DFT results

compound & space group & method & volume [Å³ per atom] \\
\hline
SnTiMoSe$_6$ & P3m1, No. 156 & rVV10 & 23.6 \\